DFT results

Within PBEsol ΔSCF on r2SCAN+rVV10 geometries, a Co atom (in C2CoNO3; bonded to N and 2 C, and to Si and Co of the surface) of reacted Co(CO)3(NO) (split into C2CoNO3 (on Co and Si) and CO (on Co)) on pristine CoSi₂(111) terminated by a complete Si–Co–Si triple layer (coverage 0.91 per nm²) (remark: its lab check passed, but had no case like this; its calibration, in a metal, may not carry over; other products may be lower; less sure for a transition metal in a compound) is found to have a Co 2p3/2 binding energy (referenced to the Fermi level, calibrated to one measured line) of 779.94 eV.
A surface Co atom (bonded to 9 Co, and to Mo of the adsorbate; 0.1 Å below the adsorbate-free surface's top heavy atom) beside intact adsorbed MoO2Cl2 on uncovered (0001) face of cobalt (coverage 1.19 per nm²) was studied in PBEsol ΔSCF on r2SCAN+rVV10 geometries (remark: its lab check passed, but had no case like this; partly dissociated, with a bond stretched by over 18%; its calibration, in a metal, may not carry over; at best metastable, as a reacted form is lower; about the mean of a spin-split line), where its Co 2p3/2 binding energy (referenced to the Fermi level, calibrated to one measured line) equals 778.32 eV.